Simulation summary

## NiPt, (110) film, about 8 Å thick ({100} on the underlying cubic axes)
DFT (PBE) results
WF: 5.26 eV

## HfNi, (001) film, about 10 Å thick, with Zr for the outermost Hf
DFT (PBE) results
WF: 3.93 eV

## AuAg(11-20) slab (P-6m2), 5.7-Å-thick slab
DFT (PBE) results
WF: 4.52 eV

## CoNiCdGe(110) slab (P4mm), 8.0-Å-thick slab
DFT-LDA results
WF: 4.67 eV

## Mg3Au, (0001) film, approx. thickness 8 Å, Sc instead of the outermost Mg
DFT-LDA results
WF: 2.68 eV

## HfTa(11-20) slab (R-3m), 6.1-Å-thick slab
DFT (PBEsol) results
WF: 3.42 eV

## ZrPtSn(110) slab (F-43m), 9.1-Å-thick slab
r²SCAN+D3(BJ) results
WF: 4.08 eV

## TaNbW2Mo2(010) slab (Amm2), 4.5-Å-thick slab
DFT (PBEsol) results
WF: 4.63 eV

## cupric oxide (CuO) (P4_2/mmc), (101) face, 7.6-Å-thick slab
r²SCAN+D3(BJ) results
WF: 5.45 eV
experiment: CuO (tenorite, C2/c): work function = 5.3 eV

## AuAgSn2, (10-10) film, about 7 Å thick, with Pb for the outermost Sn
PBE+D3 results
WF: 3.81 eV

## WSiGe(0001) slab (P3_212), 11.1-Å-thick slab
DFT-LDA results
WF: 4.64 eV

## TiMo(100) slab (Cmmm), 9.5-Å-thick slab
DFT-LDA results
WF: 3.93 eV

## Ga2CO(11-20) slab (P3m1), 8.3-Å-thick slab
BLYP results
WF: 4.67 eV

## tellurium (Te), (0001) film, approx. thickness 12 Å, S instead of the outermost Te
DFT (PBEsol) results
remark: doubtful
WF: 6.21 eV

## TiRh(11-20) slab (P-6m2), 10.0-Å-thick slab
WC results
WF: 3.97 eV

## MgPb2(11-20) slab (P-6m2), 3.5-Å-thick slab
PBE+D3 results
WF: 3.96 eV

## ScTeI, antimony on the tellurium site in a sheet, Sb doping level: 25%
DFT (PBE) results
remark: doubtful
WF: 5.45 eV

## CuHFCl (R3m), sheet, 2-layer stack
HSE06 hybrid DFT results
remark: doubtful: the step to a band edge, which was taken from another method's bands, may not hold here
WF: 10.15 eV

## Fe2PtPd(110) slab (Pmmm), 8.7-Å-thick slab
revPBE results
WF: 4.73 eV

## Cr2SbBr2I (Pmm2), sheet, 1 layer
DFT-LDA results
remark: doubtful
WF: 5.37 eV

## Au5CuSn6(10-10) slab (P-3m1), 3.7-Å-thick slab
r2SCAN meta-GGA results
WF: 4.47 eV

## YScInN3 (Imm2), (100) surface, 10.0 Å film
PBE+rVV10L results
WF: 3.87 eV

## Nb2WCrN2(110) slab (P4mm), 8.7-Å-thick slab
optB88-vdW results
remark: doubtful
WF: 3.81 eV

## MgW(100) slab (Cmmm), 11.8-Å-thick slab
DFT (PBE) results
WF: 3.61 eV